Simulation summary

r2SCAN+rVV10 gives YbBr<sub>2</sub> (space group Pbca, #61) a bulk modulus of 33 GPa.